Computed values

formula & space group & system & functional & remark & result \\
\hline
cubic boron monoarsenide & F-43m & niobium at the boron position (NbB) & DFT (r2SCAN) & the spin is unsure & no. of unpaired electrons for defect charge +2 0.0; no. of unpaired electrons for defect charge +1 1; no. of unpaired electrons for defect charge -1 1; no. of unpaired electrons for defect charge -2 0.0; local magnetic moment on the Nb atom in charge state +1, within its PAW sphere 0.35 μB; local magnetic moment on the Nb atom in charge state -1, within its PAW sphere 0.28 μB \\
Zn4SeS3 & P-43m & Sb on S's site, an ordered alloy & DFT (r2SCAN) & the spin is unsure & no. of unpaired electrons for defect charge +5 0.0; no. of unpaired electrons for defect charge +3 0.0; no. of unpaired electrons for defect charge +2 1; no. of unpaired electrons for defect charge +1 2; no. of unpaired electrons for defect charge 0 1; no. of unpaired electrons for defect charge -1 0.0 \\
tetragonal lead(II) titanate & P4mm & cerium at the titanium position (CeTi) & DFT (r2SCAN) & - & no. of unpaired electrons for defect charge +2 0.0; no. of unpaired electrons for defect charge 0 0.0; no. of unpaired electrons for defect charge -1 1; local magnetic moment on the Ce atom in charge state -1, within its PAW sphere 0.69 μB \\
Ge4SeS3 & P-1 & gallium at the germanium position (GaGe), ordered alloy, Wyckoff position 2i, coordinated by 3 S at an average distance of 2.44 Å & r²SCAN+rVV10 & - & no. of unpaired electrons for defect charge +1 0.0; no. of unpaired electrons for defect charge 0 1; no. of unpaired electrons for defect charge -1 0.0; local magnetic moment on the Ga atom in charge state 0, within its PAW sphere 0.23 μB \\
zinc blende ZnS & F-43m & zirconium at the zinc position (ZrZn) & DFT (r2SCAN) & the spin is unsure & no. of unpaired electrons for defect charge +2 0.0; no. of unpaired electrons for defect charge +1 1; no. of unpaired electrons for defect charge 0 2; local magnetic moment on the Zr atom in charge state +1, within its PAW sphere 0.64 μB; local magnetic moment on the Zr atom in charge state 0, within its PAW sphere 1.14 μB \\
MgZn3Se4 & P-43m & bismuth at the zinc position (BiZn), ordered alloy & DFT (r2SCAN) & - & no. of unpaired electrons for defect charge +1 0.0; no. of unpaired electrons for defect charge 0 1 \\
silicon carbodiimide nitride & Aea2 & ruthenium at the carbon position (RuC) & DFT (r2SCAN) & the spin is unsure & no. of unpaired electrons for defect charge +2 0.0; no. of unpaired electrons for defect charge +1 1; no. of unpaired electrons for defect charge -1 1; no. of unpaired electrons for defect charge -3 1; no. of unpaired electrons for defect charge -4 0.0; local magnetic moment on the Ru atom in charge state +1, within its PAW sphere 0.61 μB \\
B-diniobium pentoxide & C2/c & selenium at the oxygen position (SeO), Wyckoff position 8f, coordinated by 2 Nb at 1.94 Å on average & DFT (r2SCAN) & - & no. of unpaired electrons for defect charge +6 0.0; no. of unpaired electrons for defect charge +5 1; no. of unpaired electrons for defect charge +4 0.0; no. of unpaired electrons for defect charge +2 0.0; no. of unpaired electrons for defect charge 0 0.0; local magnetic moment on the Se atom in charge state +5, within its PAW sphere 0.35 μB \\
Ga7AlAs8 & F-43m & gold at the gallium position (AuGa), chemically ordered alloy, 4a site, 4 As neighbors, mean bond length 2.46 Å & DFT (r2SCAN) & the spin is unsure & no. of unpaired electrons for defect charge 0 2; no. of unpaired electrons for defect charge -1 1; no. of unpaired electrons for defect charge -2 0.0; local magnetic moment on the Au atom in charge state -1, within its PAW sphere 0.15 μB \\
Al4Sb3As & P-43m & niobium at the aluminum position (NbAl), ordered alloy & r²SCAN+rVV10 & the spin is unsure & no. of unpaired electrons for defect charge +1 1; no. of unpaired electrons for defect charge 0 2; local magnetic moment on the Nb atom in charge state +1, within its PAW sphere 0.82 μB; local magnetic moment on the Nb atom in charge state 0, within its PAW sphere 1.42 μB \\
hawleyite (cadmium monosulfide) & - & gold at the cadmium position (AuCd) & DFT (r2SCAN) & the spin is unsure & no. of unpaired electrons for defect charge +2 1 \\
luzonite Ga3AlAs4 & P-43m & vanadium (V, which isn't a vacancy) on Al's site, an ordered alloy & DFT (r2SCAN) & - & no. of unpaired electrons for defect charge 0 2; no. of unpaired electrons for defect charge -1 3; local magnetic moment on the V atom in charge state 0, within its PAW sphere 1.94 μB; local magnetic moment on the V atom in charge state -1, within its PAW sphere 2.37 μB \\
InAl7N8 & Cm & palladium at the indium position (PdIn), ordered alloy & DFT (r2SCAN) & the spin is unsure & no. of unpaired electrons for defect charge +2 1; no. of unpaired electrons for defect charge +1 2; no. of unpaired electrons for defect charge 0 3; no. of unpaired electrons for defect charge -1 2; no. of unpaired electrons for defect charge -2 1; no. of unpaired electrons for defect charge -3 0.0 \\
cubic boron monophosphide & - & silver at the boron position (AgB) & DFT (r2SCAN) & the spin is unsure & no. of unpaired electrons for defect charge +1 1; no. of unpaired electrons for defect charge 0 0.0; no. of unpaired electrons for defect charge -1 1; local magnetic moment on the Ag atom in charge state +1, within its PAW sphere 0.15 μB; local magnetic moment on the Ag atom in charge state -1, within its PAW sphere 0.16 μB \\
cubic SrTiO3 & Pm-3m & Ag on Ti's site & DFT (r2SCAN) & the spin is unsure & no. of unpaired electrons for defect charge +1 0.0; no. of unpaired electrons for defect charge 0 1; no. of unpaired electrons for defect charge -1 2; no. of unpaired electrons for defect charge -2 1; no. of unpaired electrons for defect charge -3 0.0; local magnetic moment on the Ag atom in charge state 0, within its PAW sphere 0.35 μB \\
ceria (CeO2) & Fm-3m & interstitial P & DFT (r2SCAN) & the spin is unsure; a lower state may be missing & no. of unpaired electrons for defect charge +5 0.0; no. of unpaired electrons for defect charge +1 0.0; no. of unpaired electrons for defect charge 0 1 \\
B3 aluminum monophosphide & - & barium at the aluminum position (BaAl) & DFT (r2SCAN) & - & no. of unpaired electrons for defect charge +3 0.0; no. of unpaired electrons for defect charge +1 0.0; no. of unpaired electrons for defect charge 0 1; no. of unpaired electrons for defect charge -1 0.0; local magnetic moment on the Ba atom in charge state 0, within its PAW sphere 0.04 μB \\
B-Ta2O5 & C2/c & Co on Ta's site & DFT (r2SCAN) & - & no. of unpaired electrons for defect charge +5 3; no. of unpaired electrons for defect charge 0 2; no. of unpaired electrons for defect charge -3 3; local magnetic moment on the Co atom in charge state +5, within its PAW sphere 1.21 μB; local magnetic moment on the Co atom in charge state 0, within its PAW sphere 1.04 μB; local magnetic moment on the Co atom in charge state -3, within its PAW sphere 2.67 μB \\
zirconium(IV) silicate & I4_1/amd & sodium at the zirconium position (NaZr) & DFT (r2SCAN) & - & no. of unpaired electrons for defect charge +1 0.0; no. of unpaired electrons for defect charge -1 0.0; no. of unpaired electrons for defect charge -2 1; no. of unpaired electrons for defect charge -3 0.0 \\
MgZnSe2 & P-4m2 & interstitial potassium atom (K(i)), ordered alloy & r²SCAN+rVV10 & a lower state may be missing & no. of unpaired electrons for defect charge +1 0.0; no. of unpaired electrons for defect charge 0 1; local magnetic moment on the K atom in charge state 0, within its PAW sphere 0.00 μB \\
cristobalite-like germanium(IV) selenide & I-42d & rhodium at the germanium position (RhGe) & r²SCAN+rVV10 & the spin is unsure & no. of unpaired electrons for defect charge +1 0.0; no. of unpaired electrons for defect charge 0 1; no. of unpaired electrons for defect charge -3 0.0; local magnetic moment on the Rh atom in charge state 0, within its PAW sphere 0.41 μB \\
Ga3AlP4 & P-43m & copper at the gallium position (CuGa), ordered alloy & DFT (r2SCAN) & the spin is unsure & no. of unpaired electrons for defect charge -1 1; no. of unpaired electrons for defect charge -2 0.0 \\
Al7BN8 & Cm & interstitial Ti, an ordered alloy & DFT (r2SCAN) & the spin is unsure; a lower state may be missing & no. of unpaired electrons for defect charge +4 0.0; no. of unpaired electrons for defect charge 0 2; no. of unpaired electrons for defect charge -1 1; no. of unpaired electrons for defect charge -2 0.0; local magnetic moment on the Ti atom in charge state 0, within its PAW sphere 0.69 μB; local magnetic moment on the Ti atom in charge state -1, within its PAW sphere 0.25 μB \\
InAlP2 & P-4m2 & copper at the aluminum position (CuAl) & DFT (r2SCAN) & the spin is unsure & no. of unpaired electrons for defect charge +1 3; no. of unpaired electrons for defect charge 0 2; no. of unpaired electrons for defect charge -1 1; no. of unpaired electrons for defect charge -2 0.0; local magnetic moment on the Cu atom in charge state +1, within its PAW sphere 0.43 μB; local magnetic moment on the Cu atom in charge state 0, within its PAW sphere 0.37 μB \\